NiAs-type AlAs [P63/mmc], +2.4% biaxial strain in the (0001) plane | optB88-vdW | density of states within about 0.2 eV of the Fermi level: 0.191 states/eV per atom | mean Fermi velocity: 6.839 10⁵ m/s | energy relative to the unstrained cell: 8.749 meV/atom | mean in-plane stress, positive in tension: 3.259 GPa
EuRhGa [P4/nmm] | DFT-PBEsol | density of states within about 0.2 eV of the Fermi level: 1.429 states/eV per atom | spin polarisation near the Fermi level: 82.98 % | shear modulus (Hill average): 29.16 GPa | Young's modulus (Hill average): 75.41 GPa | elastic constant C11: 109.1 GPa | elastic constant C12: 46.73 GPa
nickel monophosphide [Cmcm, #63] | DFT (r2SCAN) | density of states within about 0.2 eV of the Fermi level: 0.393 states/eV per atom | mean Fermi velocity: 6.640 10⁵ m/s
Ta4V3 [P6/mmm] | r2SCAN+SOC | density of states within about 0.2 eV of the Fermi level: 0.888 states/eV per atom
La2Ag2O5 [C2/m, #12], P = 8 GPa | hybrid DFT (HSE06) | density of states within about 0.2 eV of the Fermi level: 0.188 states/eV per atom
Mo2CSi [Imm2, #44] | DFT (r2SCAN) (remark: doubtful: the cells may differ in a second way, such as a distortion that only some of them made, so their differences needn't come from the stated change) | density of states within about 0.2 eV of the Fermi level: 0.523 states/eV per atom | mean Fermi velocity: 4.086 10⁵ m/s | Drude plasma energy (mean over directions): 4.664 eV | resistivity times mean free path, ρλ (mean over directions): 10.65 10⁻¹⁶ Ω m²
CuAsS [P-3m1, #164], -1.6% isotropic strain within the (10-10) plane | r2SCAN+SOC | density of states within about 0.2 eV of the Fermi level: 0.251 states/eV per atom | energy relative to the unstrained cell: 3.319 meV/atom | mean in-plane stress, positive in tension: -1.886 GPa
AuSnSb2 [Cmmm, #65], P = 1 GPa | hybrid DFT (HSE06) | density of states within about 0.2 eV of the Fermi level: 0.407 states/eV per atom | mean Fermi velocity: 9.977 10⁵ m/s
VTa2 [I4/mmm, #139] | hybrid DFT (HSE06) | density of states within about 0.2 eV of the Fermi level: 1.165 states/eV per atom | mean Fermi velocity: 4.813 10⁵ m/s
Y2Ag3 [I4/mmm, #139] | hybrid DFT (HSE06) | density of states within about 0.2 eV of the Fermi level: 0.529 states/eV per atom | shear modulus (Hill average): 28.41 GPa | Young's modulus (Hill average): 75.20 GPa | elastic constant C11: 91.59 GPa | elastic constant C12: 62.59 GPa | elastic constant C13: 57.98 GPa
CuAgZn2 [Fm-3m, #225] | DFT-PBEsol | density of states within about 0.2 eV of the Fermi level: 0.241 states/eV per atom | mean Fermi velocity: 13.94 10⁵ m/s | shear modulus (Hill average): 24.20 GPa | Young's modulus (Hill average): 68.19 GPa | elastic constant C11: 128.5 GPa | elastic constant C12: 123.0 GPa
Mn2FeSn [F-43m, #216] | hybrid DFT (HSE06) | density of states within about 0.2 eV of the Fermi level: 0.468 states/eV per atom | spin polarisation near the Fermi level: -65.52 % | largest spin moment on one atom: 4.289 μB
L12 MnNi3, +2% axial strain along [001] at fixed cross-section | r2SCAN+rVV10 | density of states within about 0.2 eV of the Fermi level: 0.495 states/eV per atom | mean Fermi velocity: 4.624 10⁵ m/s | spin polarisation near the Fermi level: -29.57 % | largest spin moment on one atom: 3.630 μB | energy relative to the unstrained cell: 3.549 meV/atom | uniaxial stress, positive in tension: 5.410 GPa; vs lab value: unstrained MnNi3 (Pm-3m): ordered moment = 3.2 μB (for Mn, ordered alloy)
NbMoPd [P4/nmm], +2% biaxial strain in the (001) plane, other dimensions held | PBEsol+SOC | density of states within about 0.2 eV of the Fermi level: 0.722 states/eV per atom
WPd3In2 [P4/mmm] | DFT (r2SCAN) | density of states within about 0.2 eV of the Fermi level: 0.515 states/eV per atom
Zr2Zn3Ge [Pmm2, #25] | DFT (LDA) | density of states within about 0.2 eV of the Fermi level: 0.413 states/eV per atom
Pd5Mn [Cmmm, #65] | r2SCAN+rVV10 | density of states within about 0.2 eV of the Fermi level: 0.733 states/eV per atom | spin polarisation near the Fermi level: -24.73 % | largest spin moment on one atom: 4.244 μB
YB2 [Cmcm] | DFT (LDA) | density of states within about 0.2 eV of the Fermi level: 0.458 states/eV per atom
ZrFe4Au [F-43m, #216] | DFT (r2SCAN) | density of states within about 0.2 eV of the Fermi level: 0.451 states/eV per atom | spin polarisation near the Fermi level: -21.14 % | largest spin moment on one atom: 2.652 μB
ZrTiSe3Te [P3m1, #156] | mBEEF | density of states within about 0.2 eV of the Fermi level: 0.211 states/eV per atom
Sb2Al3As5 [I-4m2, #119], P = 3 GPa | GAM | density of states within about 0.2 eV of the Fermi level: 0.198 states/eV per atom
MgPd2 [Fd-3m] | DFT (LDA) (remark: doubtful) | density of states within about 0.2 eV of the Fermi level: 0.586 states/eV per atom
PtPd3 [R-3m, #166] | DFT (LDA) | density of states within about 0.2 eV of the Fermi level: 2.099 states/eV per atom | mean Fermi velocity: 2.968 10⁵ m/s
GeSiC [Imm2, #44], +3% axial strain along [100] at fixed cross-section | r2SCAN+rVV10 | density of states within about 0.2 eV of the Fermi level: 0.020 states/eV per atom | energy relative to the unstrained cell: 11.24 meV/atom | uniaxial stress, positive in tension: 8.299 GPa